Formula & System & Theory & Remark & Contact hyperfine coupling to the Zn-67 nucleus [MHz] & Principal ⁶⁷Zn hyperfine coupling constant of smallest magnitude [MHz] & Principal ⁶⁷Zn hyperfine coupling constant of intermediate magnitude [MHz] & ⁶⁷Zn hyperfine coupling A_zz (largest-magnitude principal value) [MHz] \\
\hline
indium zinc oxide (amorphous, 1 In per 2 Zn) & Zn atom (neighbours O at 1.90, 1.92 and 1.95 Å; H at 1.78 Å; nearest metal Zn at 2.76 Å; 1.78 Å from the defect) at interstitial H (charge 0; as H on metal; nearest metals Zn at 1.7 Å, Zn at 1.8 Å, In at 2.8 Å, Zn at 2.9 Å and Zn at 3.3 Å) & HSE06 on r2SCAN geometries & a learned potential made the glass; the structure isn't a minimum in HSE06; the isotropic part lacks core polarization; this form is never the stable one in HSE06 & -33.7 & -21.4 & -35.3 & -44.6 \\
a-InGaZnO₄ (cooling rate 3 K/ps) & Zn atom (neighbours O at 1.97, 2.02, 2.04 and 2.06 Å; nearest metal Zn at 2.80 Å; 4.6 Å from the defect) at an O vacancy (charge +1; the missing O was bonded to 1 Ga and 3 Zn; nearest metals Ga at 1.8 Å, Zn at 2.1 Å, Zn at 2.9 Å, Zn at 3.1 Å and Ga at 3.3 Å) & r²SCAN & not checked against measurements; a learned potential made the glass; it may ionize in a larger cell; the isotropic part lacks core polarization; this form is never the stable one in HSE06 & 16.0 & 15.2 & 15.6 & 17.2 \\
indium zinc oxide (amorphous, 1 In per 3 Zn) & Zn atom (neighbours O at 1.93, 1.95 and 1.98 Å; nearest metal Zn at 2.85 Å; 1.58 Å from the defect) at an O vacancy (charge +1; the missing O was bonded to 1 In and 3 Zn; nearest metals Zn at 1.6 Å, In at 2.1 Å, Zn at 2.1 Å, Zn at 2.5 Å and Zn at 3.1 Å) & LAK on r2SCAN geometries & not checked against measurements; a learned potential made the glass; it may ionize in a larger cell; the isotropic part lacks core polarization; this form is never the stable one in HSE06 & 144 & 135 & 137 & 160 \\
gallium zinc oxide (amorphous, 1 Ga per 5 Zn) & Zn atom (neighbours O at 1.83, 1.93 and 2.02 Å; nearest metal Zn at 2.80 Å; 3.68 Å from the defect) at an O vacancy holding one H (charge 0; as H on metal; the missing O was bonded to 4 Zn; nearest metals Zn at 1.7 Å, Zn at 2.1 Å, Zn at 2.2 Å, Zn at 2.7 Å and Ga at 3.2 Å) & LAK on r2SCAN geometries & not checked against measurements; a learned potential made the glass; it may ionize in a larger cell; the isotropic part lacks core polarization; this form is never the stable one in HSE06 & 29.5 & 28.9 & 29.0 & 30.6 \\
amorphous Ga-Zn oxide (Ga:Zn = 2:1) & Zn atom (neighbours O at 1.94, 2.02 and 2.02 Å; H at 1.80 Å; nearest metal Ga at 2.78 Å; 1.8 Å from the defect) at an O vacancy holding one H (charge 0; as H on metal; the missing O was bonded to 2 Ga and 1 Zn; nearest metals Ga at 1.7 Å, Ga at 2.1 Å, Zn at 2.2 Å, Ga at 3.1 Å and Ga at 3.3 Å) & HSE06 on r2SCAN geometries & not checked against measurements; a learned potential made the glass; it may ionize in a larger cell; the isotropic part lacks core polarization; this form is never the stable one in HSE06 & 46.5 & 44.5 & 45.1 & 50.0 \\
amorphous In-Ga-Zn oxide (In:Ga:Zn = 5:1:6) & Zn atom (neighbours O at 1.97, 1.99, 2.00 and 2.01 Å; nearest metal Zn at 2.64 Å; 4.08 Å from the defect) at an O vacancy (charge +1; the missing O was bonded to 1 In and 3 Zn; nearest metals In at 1.6 Å, Zn at 2.0 Å, Zn at 2.2 Å, Zn at 2.6 Å and Zn at 3.0 Å) & r²SCAN & not checked against measurements; a learned potential made the glass; the isotropic part lacks core polarization; this form is never the stable one in HSE06 & 10.5 & 9.6 & 10.1 & 12.0 \\
gallium zinc oxide (amorphous, 1 Ga per 1 Zn) & Zn atom (neighbours O at 1.91, 1.94, 1.98 and 2.00 Å; nearest metal Zn at 2.92 Å; 4.99 Å from the defect) at an O vacancy (charge +1; the missing O was bonded to 2 Ga and 1 Zn; nearest metals Ga at 1.8 Å, Zn at 2.2 Å, Ga at 2.9 Å, Zn at 2.9 Å and Ga at 3.2 Å) & r²SCAN & not checked against measurements; a learned potential made the glass; the isotropic part lacks core polarization; this form is never the stable one in HSE06 & 13.3 & 11.9 & 12.4 & 15.4 \\
gallium zinc oxide (amorphous, 1 Ga per 2 Zn) & Zn atom (neighbours O at 1.85, 1.87 and 1.99 Å; nearest metal Zn at 3.08 Å; 4.14 Å from the defect) at an O vacancy (charge +1; the missing O was bonded to 4 Zn; nearest metals Zn at 1.8 Å, Zn at 2.2 Å, Zn at 2.2 Å, Zn at 2.5 Å and Zn at 3.3 Å) & HSE06 on r2SCAN geometries & not checked against measurements; a learned potential made the glass; it may ionize in a larger cell; the isotropic part lacks core polarization; this form is never the stable one in HSE06 & 19.9 & 19.3 & 19.7 & 20.6 \\
a-InGaZnO (In:Ga:Zn = 1:3:6) & Zn atom (neighbours O at 2.03, 2.04, 2.04 and 2.27 Å; nearest metal Zn at 2.89 Å; 2.03 Å from the defect) at an O vacancy (charge +1; the missing O was bonded to 1 Ga and 3 Zn; nearest metals Zn at 1.7 Å, Zn at 2.0 Å, Zn at 2.6 Å, Ga at 2.7 Å and Ga at 3.4 Å) & HSE06 on r2SCAN geometries & not checked against measurements; a learned potential made the glass; the isotropic part lacks core polarization; this form is never the stable one in HSE06 & 131 & 125 & 127 & 142 \\